[hybrid DFT (HSE06)] boron replacing silicon at the interface between TiN(001) and Si(001), 1.35×10¹⁴ per cm² (remark: a coarse k-mesh; an idealized interface; the same calculation in r2SCAN failed its lab check): change in n-type Schottky barrier height (doped − undoped) = 0.25 eV
[r2SCAN+rVV10] cubic C(100) on top of Cu2ZnSnS4(001): shortest nearest-neighbor distance across the interface = 1.78 Å
[r2SCAN+rVV10] HfPdSn(110) on top of HoNiSb(110): work of separation = 3.74 J m⁻², shortest nearest-neighbor distance across the interface = 2.55 Å, dipole-induced potential shift at the interface = 0.85 eV
[hybrid DFT (HSE06)] Ga_Si at the Er3Si5(11-21)/Si(001) interface, 1.69×10¹⁴ per cm² (remark: an idealized interface; the same calculation in r2SCAN failed its lab check): relative energy E_rel on an interior Si lattice site (main interface site taken as zero) = 1.36 eV, energy difference ΔE (substitutional site in the 3rd Si atomic plane minus main interfacial site) = 0.99 eV, ΔE vs. main interface site (Si site, 3rd atomic layer of Er3Si5) = 0.00 eV, energy of the interstitial configuration at the interface, measured from the primary interface site = 0.03 eV, energy at the Si site in bulk Er3Si5 relative to the main interface site = 0.18 eV
[DFT (r2SCAN)] a-Al2O3 covered by BiNi (remark: a learned potential made the glass): work function of the separated electrode = 4.063 eV, ideal work of separation with unrelaxed surfaces = 0.130 J m⁻²
[r2SCAN+rVV10] Ru(0001) deposited on YAlO3(100) (orthorhombic perovskite structure) (remark: this method failed a lab check: a work of adhesion's change between two substrates): work of separation = 1.59 J m⁻², work of adhesion (lesser of the work of separation and twice the metal surface energy) = 1.59 J m⁻², Young contact angle θY = 121 deg
[r2SCAN+rVV10] Al(001) on Al2O3(0001) (corundum structure) (remark: this method failed a lab check: a work of adhesion's change between two substrates): work of separation = 0.91 J m⁻², work of adhesion (lesser of the work of separation and twice the metal surface energy) = 0.91 J m⁻², Young contact angle θY = 104 deg [observed: Al on Al2O3: work of adhesion = 0.95 J/m² (liquid metal, sessile drop)]
[r2SCAN+rVV10] Pnna BiTaO4(010) on Pca21 ZrO2(210): work of separation = 1.33 J m⁻², shortest nearest-neighbor distance across the interface = 2.04 Å, dipole-induced potential shift at the interface = -1.19 eV
[r2SCAN+rVV10 with dielectric-dependent hybrid r2SCAN band edges] AlInP2(100) [zincblende (110)]/CuInSe2(110) stack (remark: not checked against measurements): valence band offset ΔEv (positive if lower in CuInSe2) = -0.46 eV, conduction band offset ΔEc (positive if lower in CuInSe2) = 1.13 eV
[DFT (r2SCAN)] Re2P on SiGe(001): interface energy = 1.44 J m⁻²
[r2SCAN with HSE06 band edges] InP(001) covered by YPt3 (remark: this method failed its lab check): n-type Schottky barrier height = 0.29 eV, p-type Schottky barrier height = 1.04 eV
[r2SCAN+rVV10 with HSE06 band edges] HfSiS(001) on top of GaP(100) (remark: this method failed a lab check: a barrier's change between two metals on one substrate): n-type Schottky barrier height = 2.05 eV, p-type Schottky barrier height = 0.16 eV